Computed values

When tetragonal Zr2PtAu3 (P4mm) is calculated with DFT (r2SCAN), the shear modulus μ is 61.9 GPa, the modulus of elasticity in tension is 166 GPa, the negative ratio of transverse to axial strain is 0.34, the ρ is 14.6 g/cm3, the K is 171 GPa and the universal anisotropy index A^U is 1.6.
We ran DFT (r2SCAN) on monoclinic Dy2Cr2C3 (C2/m) and found that its elastic constant C44 is 56.4 GPa, its elastic constant C55 is 91.2 GPa, its elastic constant C66 is 97.8 GPa, its elastic constant C15 is -33.1 GPa, its elastic constant C25 is 12.2 GPa and its elastic constant C35 is 28.3 GPa.
When orthorhombic HfNbGa2 (Amm2) is calculated with DFT (r2SCAN), the zz component of the Hf electric-field-gradient tensor in its principal axis system is 3.34 ×10²¹ V/m², the Hf quadrupolar asymmetry parameter η_Q is 0.43, the magnitude of e²qQ/h at the Hf site is 272 MHz, the highest pure quadrupole resonance frequency of hafnium is 57.3 MHz, the zz component of the Nb electric-field-gradient tensor in its principal axis system is -2.28 ×10²¹ V/m² and the Nb quadrupolar asymmetry parameter η_Q is 0.71.
We ran DFT (r2SCAN) on cubic Mg17Ga12 (I-43m) and found that its E_form is -0.1 eV atom⁻¹.
When triclinic C25H28O4 (P1) is calculated with r²SCAN+rVV10, the electron density-of-states effective mass is 8.3 m0, the N_C (300 K) is 6e+20 per cm³, the energy offset of the second conduction band from the first is 0.24 eV, the effective mass (holes) is 22 m0, the hole DOS effective mass is 10 m0 and the valence band effective density of states N_v at 300 K is 8.2e+20 per cm³.
We ran r²SCAN+U on trigonal RbAgNiF6 (P312) and found that its electron effective mass in the ab plane is 8.4 m0.
When orthorhombic SrB5O7F3 (Cmc2_1) is calculated with r²SCAN shifted to the HSE06 gap, the optical absorption edge at 1 μm⁻¹ (direct transitions only) is 9.48 eV, the computed excess of the optical onset over the energy gap is 0.86 eV, the optical absorption edge at 10 μm⁻¹ (direct transitions only) is 9.91 eV, the direct absorption coefficient at 589 nm is 0.00 per μm and the ideal PCE at 0.5 μm absorber thickness (direct transitions only) is 0.0 %.
When monoclinic Ca2ZnIn3 (Cm) is calculated with DFT (r2SCAN), the DOS(E_F) is 0.34 per eV per atom.
When tetragonal Ni2FeGa (P4/mmm) is calculated with DFT (r2SCAN), the zz component of the Ni electric-field-gradient tensor in its principal axis system is 3.97 ×10²¹ V/m², the Ni quadrupolar asymmetry parameter η_Q is 0.08, the magnitude of e²qQ/h at the Ni site is 15.5 MHz, the highest pure quadrupole resonance frequency of nickel is 7.78 MHz, the zz component of the Fe electric-field-gradient tensor in its principal axis system is -5.51 ×10²¹ V/m² and the Fe quadrupolar asymmetry parameter η_Q is 0.00.
We ran r²SCAN+U on orthorhombic CsSr2UO5 (Immm) and found that its average electron effective mass is 2.00 m0.
We ran DFT (r2SCAN) on Ca2Au2GaAl3 (Cm) and found that its N(E_F) with SOC is 0.29 per eV per atom.
When tetragonal Y3MgAg4 (P4/mmm) is calculated with DFT (r2SCAN), the zz component of the Mg electric-field-gradient tensor in its principal axis system is 0.28 ×10²¹ V/m², the Mg quadrupolar asymmetry parameter η_Q is 0.00, the magnitude of e²qQ/h at the Mg site is 1.35 MHz, the highest pure quadrupole resonance frequency of magnesium is 0.405 MHz, the zz component of the Ag electric-field-gradient tensor in its principal axis system is 1.69 ×10²¹ V/m² and the Ag quadrupolar asymmetry parameter η_Q is 0.55.